Computed values

| compound | case | functional | remark | result |
|---|---|---|---|---|
| V_O + H near the interface of a-HfO2 on a-In3GaZn2O8 | depth in a-In3GaZn2O8 = 1.2 Å, relative to interface 1 | HISS | one site in one model; the passivant doesn't stay bonded at the defect; the same calculation in HSE06 missed its lab check | E(+2/+1) − EV, with EV of amorphous In3GaZn2O8 1.91 eV |
| an O vacancy with added 2 H near the interface of amorphous Al2O3 on amorphous In3GaZn2O8 | 0.4 Å into the amorphous In3GaZn2O8 from interface 1 | HISS | one site in one model; one charge is only metastable; the glass itself may hold the carrier; the same calculation in HSE06 missed its lab check | E(+2/0) − EV, with EV of amorphous In3GaZn2O8 3.71 eV |